Calculated properties

Task: estimate the DFT (r2SCAN) result for Ag5Au2Al in Pbam.
Answer: unscreened Drude plasma energy 6.93 eV, lowest principal unscreened plasma frequency 6.44 eV, localised surface plasmon Q factor (−ε1/ε2) for 633 nm light 2.0, solar-weighted absorptance of an optically thick sample 16 %, T_lum (film thickness 10 nm) 38 % and hyperbolic window width 0.00 eV